First-principles data

When a surface O atom (bonded to O and 4 La; 2.3 Å below the adsorbate-free surface's top heavy atom) beside reacted XeF2 (split into Xe (on La) and 2 × F (on La)) on bare hexagonal La2O3(0001) surface (surface concentration Γ = 0.83 nm⁻²) is calculated with r2SCAN on r2SCAN+rVV10 geometries (remark: other products may be lower), the ground-state Bader charge of O is -0.75 e.